Computed values

With RPBE, we obtain for N on Ge's site next to Sb on Ge's site in diamond-cubic Ge (Fd-3m) (at the measured lattice, charge 0, C3v symmetry) a mean distance from N to 3 Ge neighbours (for the defect's N, 64-site cell, one k-point) of 1.966 Å.